crystal; theory; d_min(Mg-Mg) [Å]; minimum Mg–O interatomic distance [Å]; d_min(O-O) [Å]
the Σ21 (4-21)[11-2] symmetric tilt grain boundary in rock-salt MgO; r²SCAN; 2.71; 1.84; 2.79